First-principles data

Calculations on K2NaBP2 (C2/m, no. 12) with r2SCAN+rVV10 shifted to the HSE06 gap yield a refractive index at 589 nm (along b) of 2.03, a refractive index at 589 nm (perpendicular to the ab plane) of 2.48 and a refractive index at 589 nm (along a) of 2.68.
Calculations on FeSi2O6 (C2/c, no. 15) with r2SCAN+U+rVV10 shifted to the HSE06 gap yield a refractive index at 589 nm (along b) of 1.94, a refractive index at 589 nm (at 14° from c) of 1.94 and a refractive index at 589 nm (at 19° from a) of 2.14.
Calculations on magnesium vanadium oxide (MgV2O4) (P1, no. 1) with r2SCAN+U shifted to the HSE06 gap yield a refractive index at 589 nm (at 17° from c) of 2.13, a refractive index at 589 nm (at 59° from a) of 2.16 and a refractive index at 589 nm (at 33° from b) of 2.23.
With r2SCAN shifted to the HSE06 gap, we obtain for lithium yttrium plutonium selenide (Li4Y3PuSe8) (R-3m, no. 166) a refractive index at 589 nm (across c) of 2.64 and a refractive index at 589 nm (along c) of 2.43.